DFT results

Calculations on the (11-20) surface of Th2COSe (P3m1) with HSE06, with the vacuum from r2SCAN+rVV10 yield an IP (HSE06) of 3.72 eV and a HSE06 electron affinity of 1.82 eV.